First-principles data

Zn2Mg2Ca3 in C2/m, No. 12 / r2SCAN meta-GGA / Im ε_inter at ħω = 3 eV 3.5 / Im ε_inter at ħω = 5 eV 2.8
AlNSeBr3 in P21/c / r2SCAN+rVV10 / energy above hull (E_hull) 184 meV per atom / E_coh 3.27 eV atom⁻¹ / crystallographic density D_x 3.60 g/cm3
InFr4SbCl12 in P4/mmm, No. 123 / r2SCAN+rVV10 / zz component of the Fr electric-field-gradient tensor in its principal axis system -6.72 ×10²¹ V/m² / EFG asymmetry parameter η at the Fr site 0.37 / zz component of the In electric-field-gradient tensor in its principal axis system 1.21 ×10²¹ V/m² / EFG asymmetry parameter η at the In site 0.00 / modulus of the indium nuclear quadrupole coupling e²Qq/h 22.6 MHz / highest zero-field quadrupole resonance frequency of the In nuclei 3.77 MHz
Zn4Pt2Ba in P4_2/mnm, No. 136 / r2SCAN meta-GGA / formation enthalpy -0.6 eV atom⁻¹